Simulation summary

- monoclinic HfO2(010) between TiN(001) electrodes with 7.5 more O per nm², Hf atom (bonded to 8 O at 2.08 to 2.38 Å; 3.2 Å into the monoclinic HfO2(010) from the electrode's outer plane) in a stack: r2SCAN ΔSCF (remark: atoms' shifts narrowly missed their lab check; one small model of the interface; the oxide's binding energies are probably too high) difference of the Hf 4f binding energy from that of gaseous HfF4 (the solid's counted from the Fermi level, and the gas's from the vacuum level) -8.46 eV
- elementary step HCOOH* + I* → HCOO* + HI* on Mo(111): rev-vdW-DF2 (remark: this method missed its lab check) activation barrier from the separately adsorbed reactants 1.44 eV
- bare TiO₂ anatase (101), etch step *TiCl + HCl(g) → *TiCl-Cl + H (on 1 O) (HCl splitting its H-Cl bond; once the site has reacted with 1 HCl), surface unit cell of 1.16 nm²: HSE06-D3(BJ)//r2SCAN+rVV10 (remark: not checked against measurements; other bonds change too; the product isn't quite the equation's) reaction energy (from the separated reactants to the product) -1.11 eV
- NiCp2 adsorbed on Si(100)-(2×1), with one Cl on each dimer atom, molecular adsorption, coverage 0.85 nm⁻²: rev-vdW-DF2//r2SCAN+rVV10 (remark: not checked against measurements; the gap nearly closes, so it's sensitive to the cell and method) adsorption energy (negative if bound) -0.57 eV